First-principles data

Q: What does HSE06 ΔSCF give for an N atom (bonded to 4 Ga at 1.86 to 2.01 Å; 3.2 Å from the defect's centre; 3.5 Å into the GaN from the interface at the N face (000-1) of GaN) at an N vacancy (charge +3; 3.6 Å into the GaN from the interface at the N face (000-1) of GaN) in a stack of coherent epitaxial film of Al₀.₂₅Ga₀.₇₅N on the (0001) surface of GaN (remark: atoms' shifts narrowly missed their lab check; one small model of the interface; the alloy is an ordered stand-in)?
A: The core-level N 1s binding-energy shift (relative to the same atom without the defect) is 1.30 eV.

Task: estimate the PBEsol ΔSCF on r2SCAN+rVV10 geometries result for an N atom (bonded to 2 C and Zr, and to Hf of the surface) of intact adsorbed ZrCp(NMe2)3 on fluorinated m-HfO₂(1̄11) slab with 18.3 F atoms per nm² of surface (adsorbate coverage of 0.76 per nm²) (remark: not checked against measurements; the surface is metastable, as it has a lower form; partly dissociated, with a bond stretched by over 18%; a bond of the surface opens).
Answer: core-level N 1s binding-energy shift (relative to N bonded to 2 C and Zr in gaseous ZrCp(NMe2)3, a mean over 3 such atoms) 2.46 eV

Task: estimate the PBEsol ΔSCF on r2SCAN geometries result for the Y-H pair (Y_Al–Hᵢ) in aluminium nitride (charge +1, atom: N with 1 H at 1.02 Å, 3 Al at 1.95 to 1.98 Å and 1 Y at 2.21 Å, 1.0 Å from the defect) (remark: such values missed their lab check).
Answer: core-level N 1s binding-energy shift (relative to the perfect crystal) 1.83 eV

Task: estimate the PBEsol ΔSCF on r2SCAN+rVV10 geometries result for an N atom (in C2H6N; bonded to 2 C, and to 2 W of the surface) of the adsorbed product of the step SiMe3(NMe2) → SiMe3* + NMe2* on W(110), with half a layer of O in threefold hollows (2×1) (coverage 0.88 per nm²) (remark: not checked against measurements; the product may have lower forms).
Answer: core-level N 1s binding-energy shift (relative to N bonded to 2 C and Si in gaseous SiMe3(NMe2), after adding the adsorbate-free surface's work function) -0.05 eV

Task: estimate the HSE06 ΔSCF on r2SCAN+rVV10 geometries result for an N atom (in C10H31N5Ta; bonded to 2 C and Ta; one of 4 alike) of reacted Ta(NMe2)5 (turned into C10H31N5Ta (with H from the slab, on O)) on hydroxylated monoclinic ZrO₂ (1̄11) facet with 4.5 μ-OH groups per nm² (adsorbate coverage of 0.75 per nm²) (remark: not checked against measurements; other products may be lower).
Answer: core-level N 1s binding-energy shift (relative to N bonded to 2 C and Ta in gaseous Ta(NMe2)5, a mean over 5 such atoms) -0.37 eV

Q: What does HSE06 ΔSCF give for an N atom (bonded to 1 Al at 1.90 Å and 3 Ga at 1.96 to 1.97 Å; 3.5 Å from the defect's centre; 3.5 Å into the Al0.25Ga0.75N from the interface at the N face (000-1) of Al0.25Ga0.75N) at an N dangling bond (backed by three Ga) with S in place of the N (charge 0; 0.5 Å into the Al0.25Ga0.75N from the interface at the N face (000-1) of Al0.25Ga0.75N) in a stack of Al2O3 on Al0.25Ga0.75N(0001) (remark: atoms' shifts narrowly missed their lab check; one small model of the interface; the glass has partly ordered)?
A: The core-level N 1s binding-energy shift (relative to the mean line inside the Al0.25Ga0.75N without the defect) is 0.20 eV.

Q: What does HSE06 ΔSCF on r2SCAN geometries give for Ir at an interstitial site (Irᵢ) in gallium mononitride (charge -1, atom: N with 3 Ga at 1.85 to 1.95 Å and 1 Ir at 2.10 Å, 2.1 Å from the defect) (remark: such values missed their lab check)?
A: The core-level N 1s binding-energy shift (relative to the perfect crystal) is -1.44 eV.

Q: What does HSE06 ΔSCF give for an N atom (bonded to 3 Si at 1.71 to 2.06 Å; 3.2 Å from the defect's centre; 3.2 Å into the amorphous Si3N4 from the interface) at an O vacancy (charge -1; spin moment 1 μB; 0.3 Å into the amorphous Si3N4 from the interface) in a stack of SiO₂ film on Si₃N₄ (remark: atoms' shifts narrowly missed their lab check; one small model of the interface; the mean of any spin-split line; the carrier is trapped on other atoms nearby)?
A: The core-level N 1s binding-energy shift (relative to the mean line inside the amorphous Si3N4 without the defect) is -1.13 eV.

Task: estimate the r2SCAN ΔSCF on HSE06 geometries result for an N atom (bonded to 4 Si at 1.73 to 1.93 Å; 5.0 Å from the defect's centre; 5.5 Å into the amorphous Si3N4 from the interface at the metal face (0001) of Al0.25Ga0.75N) at an N vacancy (charge +3; 3.7 Å into the amorphous Si3N4 from the interface at the N face (000-1) of Al0.25Ga0.75N) in a stack of Al₀.₂₅Ga₀.₇₅N capped with Si₃N₄ on its polar surfaces (remark: atoms' shifts narrowly missed their lab check; one small model of the interface; includes a wider rearrangement of the stack; atoms move off their sites; a bond of the stack has broken).
Answer: core-level N 1s binding-energy shift (relative to the same atom without the defect) 2.50 eV

Task: estimate the r2SCAN ΔSCF on r2SCAN+rVV10 geometries result for an N atom (in C4H13N2Si; bonded to 2 C and Si; accepting an H bond from O) of the adsorbed product of the step O-H* + SiH(NMe2)3 → O-SiH(NMe2)2* + HNMe2 on hydroxylated α-Al2O3(0001), with 5.1 terminal OH and 5.1 bridging OH per nm² (coverage 0.73 per nm²) (remark: not checked against measurements; the product may have lower forms).
Answer: core-level N 1s binding-energy shift (relative to N bonded to 2 C and Si in gaseous SiH(NMe2)3) 0.22 eV, initial-state part of the N 1s shift (relative to N bonded to 2 C and Si in gaseous SiH(NMe2)3) 1.23 eV and final-state (screening) part of the N 1s shift (relative to N bonded to 2 C and Si in gaseous SiH(NMe2)3) -1.01 eV

Task: estimate the HSE06 ΔSCF on r2SCAN+rVV10 geometries result for an N atom (bonded to 2 C and Hf; one of 2 alike) of intact adsorbed Hf(NMe2)4 on clean GaAs(110) (adsorbate coverage of 0.74 per nm²) (remark: not checked against measurements).
Answer: core-level N 1s binding-energy shift (relative to N bonded to 2 C and Hf in gaseous Hf(NMe2)4) 0.14 eV

Task: estimate the r2SCAN ΔSCF on r2SCAN+rVV10 geometries result for an N atom (bonded to 2 C and Zr, and to Ti of the surface; one of 3 alike) of intact adsorbed Zr(NMe2)4 on clean (001) face of TiSi₂ in the C54 structure (adsorbate coverage of 0.64 per nm²) (remark: not checked against measurements; the thin slab distorts; the surface is metastable, as it has a lower form; a bond of the surface opens).
Answer: core-level N 1s binding-energy shift (relative to N bonded to 2 C and Zr in gaseous Zr(NMe2)4, after adding the adsorbate-free surface's work function) -0.34 eV, initial-state part of the N 1s shift (relative to N bonded to 2 C and Zr in gaseous Zr(NMe2)4, after adding the adsorbate-free surface's work function) 1.60 eV and final-state (screening) part of the N 1s shift (relative to N bonded to 2 C and Zr in gaseous Zr(NMe2)4, after adding the adsorbate-free surface's work function) -1.94 eV

Task: estimate the PBEsol ΔSCF on r2SCAN+rVV10 geometries result for an N atom (bonded to H, C and Si; donating an H bond to O; one of 2 alike) of intact adsorbed SiH2(NHtBu)2 on (2×2)-O/Ru(0001) (0.25 ML, hcp hollow) (adsorbate coverage of 0.57 per nm²) (remark: not checked against measurements; at best metastable, as a reacted form is lower).
Answer: core-level N 1s binding-energy shift (relative to N bonded to H, C and Si in gaseous SiH2(NHtBu)2, after adding the adsorbate-free surface's work function) -0.50 eV

Task: estimate the PBEsol ΔSCF on HSE06 geometries result for an N atom (bonded to 4 Ga at 1.89 to 2.01 Å; 2.8 Å from the defect's centre; 1.4 Å into the GaN from the interface at the Ga face (0001) of GaN) at an O vacancy with added F (charge 0; spin moment 1 μB; 1.0 Å into the amorphous SiO2 from the interface at the Ga face (0001) of GaN) in a stack of GaN capped with SiO₂ on its polar surfaces (remark: atoms' shifts narrowly missed their lab check; one small model of the interface; the mean of any spin-split line).
Answer: core-level N 1s binding-energy shift (relative to the mean line inside the GaN without the defect) -0.20 eV

Task: estimate the PBEsol ΔSCF on r2SCAN+rVV10 geometries result for an N atom (in C2H6N; bonded to 2 C, and to 2 Cu of the surface) of the adsorbed product of the step SiMe3(NMe2) → SiMe3* + NMe2* on bare Cu(110) (coverage 0.93 per nm²) (remark: not checked against measurements; the product may have lower forms).
Answer: core-level N 1s binding-energy shift (relative to N bonded to 2 C and Si in gaseous SiMe3(NMe2), after adding the adsorbate-free surface's work function) -1.42 eV

Task: estimate the HSE06 ΔSCF on r2SCAN+rVV10 geometries result for an N atom (bonded to 2 N, and to Ti of the surface) of intact adsorbed benzotriazole on clean (101) face of TiO₂ in the anatase structure (adsorbate coverage of 0.86 per nm²) (remark: not checked against measurements).
Answer: core-level N 1s binding-energy shift (relative to N bonded to 2 N in gaseous benzotriazole) 0.09 eV

Task: estimate the PBEsol ΔSCF on HSE06 geometries result for an N atom (bonded to 4 Ga at 1.91 to 2.00 Å; 2.4 Å from the defect's centre; 3.2 Å into the GaN from the interface at the N face (000-1) of GaN) at interstitial H (charge -1; 4.6 Å into the GaN from the interface at the N face (000-1) of GaN) in a stack of GaN capped with Si₃N₄ on its polar surfaces (remark: atoms' shifts narrowly missed their lab check; one small model of the interface).
Answer: core-level N 1s binding-energy shift (relative to the mean line inside the GaN without the defect) -0.67 eV, initial-state part of the N 1s shift (relative to the mean line inside the GaN without the defect) -0.64 eV and final-state (screening) part of the N 1s shift (relative to the mean line inside the GaN without the defect) -0.03 eV

Task: estimate the HSE06 ΔSCF on r2SCAN+rVV10 geometries result for an N atom (in C2H6N; bonded to 2 C, and to 2 Zn of the surface) of the adsorbed product of the step SiH(NMe2)3 → SiH(NMe2)2* + NMe2* on bare wurtzite ZnO(10-10) (coverage 0.75 per nm²) (remark: not checked against measurements; the product may have lower forms).
Answer: core-level N 1s binding-energy shift (relative to N bonded to 2 C and Si in gaseous SiH(NMe2)3) -0.93 eV

Task: estimate the r2SCAN ΔSCF on r2SCAN+rVV10 geometries result for an N atom (bonded to 2 C and Hf, and to Cu of the surface; one of 2 alike) of intact adsorbed HfCp(NMe2)3 on clean Cu₂O(111) (adsorbate coverage of 0.81 per nm²) (remark: not checked against measurements; another termination may be more stable; the surface is metastable, as it has a lower form; partly dissociated, with a bond stretched by over 18%).
Answer: core-level N 1s binding-energy shift (relative to N bonded to 2 C and Hf in gaseous HfCp(NMe2)3, a mean over 3 such atoms) 0.34 eV, initial-state part of the N 1s shift (relative to N bonded to 2 C and Hf in gaseous HfCp(NMe2)3, a mean over 3 such atoms) 1.95 eV and final-state (screening) part of the N 1s shift (relative to N bonded to 2 C and Hf in gaseous HfCp(NMe2)3, a mean over 3 such atoms) -1.61 eV

Task: estimate the r2SCAN ΔSCF on r2SCAN+rVV10 geometries result for an N atom (in C2H6N; bonded to 2 C, and to 2 Pt of the surface) of the adsorbed product of the step Ti(NMe2)4 → Ti(NMe2)3* + NMe2* on bare Pt(111) (coverage 0.94 per nm²) (remark: not checked against measurements; the program warned about the relaxation's electronic state; the product may have lower forms).
Answer: core-level N 1s binding-energy shift (relative to N bonded to 2 C and Ti in gaseous Ti(NMe2)4, after adding the adsorbate-free surface's work function) 1.43 eV, initial-state part of the N 1s shift (relative to N bonded to 2 C and Ti in gaseous Ti(NMe2)4, after adding the adsorbate-free surface's work function) 4.42 eV and final-state (screening) part of the N 1s shift (relative to N bonded to 2 C and Ti in gaseous Ti(NMe2)4, after adding the adsorbate-free surface's work function) -2.99 eV

Q: What does r2SCAN ΔSCF on r2SCAN+rVV10 geometries give for an N atom (in C2H6NSi; bonded to 2 C and Si) of reacted SiH3(NMe2) (split into C2H6NSi (on Mo) and 3 × H (on Mo)) on uncovered (110) face of molybdenum (adsorbate coverage of 0.89 per nm²) (remark: not checked against measurements; other products may be lower)?
A: The core-level N 1s binding-energy shift (relative to N bonded to 2 C and Si in gaseous SiH3(NMe2), after adding the adsorbate-free surface's work function) is -1.37 eV, the initial-state part of the N 1s shift (relative to N bonded to 2 C and Si in gaseous SiH3(NMe2), after adding the adsorbate-free surface's work function) is 1.16 eV and the final-state (screening) part of the N 1s shift (relative to N bonded to 2 C and Si in gaseous SiH3(NMe2), after adding the adsorbate-free surface's work function) is -2.53 eV.

Task: estimate the PBEsol ΔSCF on r2SCAN+rVV10 geometries result for an N atom (bonded to 2 H and C, and to Ta of the surface) of intact adsorbed aniline on amorphous Ta2O5 with 4.7 OH per nm² (coverage 0.79 per nm²) (remark: not checked against measurements; one small patch, and a learned potential made the glass; the surface is metastable, as it has a lower form).
Answer: core-level N 1s binding-energy shift (relative to N bonded to 2 H and C in gaseous aniline) -0.50 eV